Computed values

[GGA-PBEsol] LiIr (space group #187): crystal density = 12.59 g/cc, decomposition energy (negative if stable) = 9 meV per atom, electronic DOS g(EF) = 0.55 per eV per atom
[Boltzmann equation in r2SCAN] MgMn(CN2)2 (space group #166), temperature: 300 (remark: without scattering by spins): average κL (r2SCAN, 300 K) = 10.9 W/mK, lattice contribution to the thermal conductivity along the least conducting axis at 300 K, calculated by solving the BTE with the r²SCAN functional = 10.59 W/mK, lattice thermal conductivity anisotropy ratio κ_max/κ_min at 300 K (BTE, r2SCAN) = 1.08